{"compound": "RuIr5", "space_group": "P4/mmm", "system": "(110) surface, 7.6 Å film", "method": "PET-OMat-S (machine-learned potential)", "specific surface energy [J m⁻²]": 2.97}